Simulation summary

RhGeO4 (Cmmm, #65), +1% [010] uniaxial strain | DFT-PBEsol | mean atomic volume 10.0 Å^3/atom
delta-Pd2Al3 | HISS | mean atomic volume 15.8 Å^3/atom